First-principles data

At the r2SCAN level, the nitrogen interstitial in C in Fd3̄m (charge 0, C2v symmetry, local vibrational mode: the 2nd highest of 2) shows an isotope shift of the harmonic wavenumber (¹⁵N in place of ¹⁴N at the defect's N) of -24.6 cm-1.